Simulation summary

amorphous gallium-zinc oxide (1:1 Ga:Zn), Zn atom (bonded to 4 O; 3.22 Å from the defect) at an O vacancy (charge 0; the missing O was bonded to 3 Ga; nearest metals Ga at 1.5 Å, Ga at 1.7 Å, Ga at 2.7 Å, Zn at 3.1 Å and Zn at 3.2 Å) by HSE06 on r2SCAN geometries (remark: such values missed their lab check; a learned potential made the glass) -> ⁶⁷Zn quadrupolar coupling constant C_Q -26.7 MHz
amorphous InGaZnO4 of low density (5.53 g/cm³), Zn atom (neighbours O at 1.94, 1.94 and 2.09 Å; H at 1.62 Å; nearest metal Zn at 2.85 Å; 1.62 Å from the defect) at interstitial H (charge -1; as H on metal; nearest metals Zn at 1.6 Å, Zn at 1.7 Å, In at 3.2 Å, In at 3.4 Å and Zn at 3.4 Å) by HSE06 on r2SCAN geometries (remark: such values missed their lab check; a learned potential made the glass; usually not the lowest form at this charge) -> ⁶⁷Zn quadrupolar coupling constant C_Q 38.8 MHz, electric field gradient asymmetry parameter 0.32